amorphous Ga2O3, O atom (bonded to 3 Ga; 3.00 Å from the defect) at interstitial H (charge +1; as a hydroxyl; nearest metals Ga at 2.4 Å, Ga at 2.5 Å, Ga at 2.7 Å, Ga at 3.0 Å and Ga at 3.5 Å) | LAK on r2SCAN geometries (remark: such values missed their lab check; a learned potential made the glass; includes a lasting rearrangement of the glass) | C_Q (e²qQ/h) of ¹⁷O 4.28 MHz
SiO2 film on Si3N4, N vacancy (charge +1; 6.2 Å into the amorphous Si3N4 from the interface; nearest its centre are Si at 1.6 Å, Si at 1.7 Å and N at 2.4 Å) in a stack | PBEsol on HSE06 geometries (remark: atoms' shifts narrowly missed their lab check; one small model of the interface) | N 1s ΔBE due to the defect (initial state, single atom, r = 3.3 Å from the defect centre) 0.47 eV | Si 2p ΔBE due to the defect (initial state, single atom, r = 3.5 Å from the defect centre) 0.43 eV | N 1s ΔBE due to the defect (initial state, single atom, r = 3.5 Å from the defect centre) 0.31 eV
amorphous Ga-Zn oxide (Ga:Zn = 1:2), Zn atom (bonded to 4 O; 3.46 Å from the defect) at an O vacancy (charge +2; the missing O was bonded to 1 Ga and 2 Zn; nearest metals Zn at 1.8 Å, Ga at 1.9 Å, Zn at 2.2 Å, Ga at 3.1 Å and Zn at 3.4 Å) | HSE06 on r2SCAN geometries (remark: such values missed their lab check; a learned potential made the glass; includes a lasting rearrangement of the glass; the sign means little, as η is near 1) | ⁶⁷Zn NMR quadrupolar coupling parameter C_Q -14.2 MHz
α-cristobalite SiO2(101) slab bearing 4.9 single silanols (≡Si-OH) per square nanometer of surface, band of the Si-O stretch of OH bonded to Si (mixed with the bend of OH bonded to Si; motion of the slab's own bonds; the higher in wavenumber of 2 such; 2 modes per cell) at the reacting site before the step O-SiMe3* + AlMe2(OiPr) → O-AlMe(OiPr)* + SiMe4 (earlier: SiMe3(NMe2) binds at O-H and loses NMe2 as HNMe2), 1.6 nm² cell | r2SCAN+rVV10 | mean length of the bonds involved in the stretch 1.625 Å | Cartesian harmonic force constant k coupling the two atoms along their bond 27.1 eV/Å² | participation of the named motion in the band 51 %